crystal & symmetry & case & functional & result \\
\hline
Sr2YLuAg2Se6 & Cm, monoclinic & - & DFT (PBEsol) & formation energy -1.49 eV/atom \\
Pb4SnSe2Te3 & R3m, rhombohedral & under biaxial strain of -3% in the (0001) plane & hybrid DFT (HSE06) & energy relative to the unstrained cell 13.46 meV/atom; mean in-plane stress, positive in tension -2.383 GPa \\
dicalcium stannate & Pbam, orthorhombic & - & DFT (r2SCAN) & mean electronic relative permittivity 3.661; long-wavelength refractive index (mean over directions) 1.913 \\
In2Al4P3As3 & P3m1 & - & PET-OMAD-S (machine-learned potential) & lowest optical phonon at the zone centre (negative if imaginary) 33.75 cm⁻¹ \\